RPBE run on F2 adsorbed on the bare (111) facet of Pt, coverage 0.94 per nm², reacted: split into 2 × F (on Pt), 1 F-F bond opened finished: shortest bond from adsorbate F to surface Pt = 1.98 Å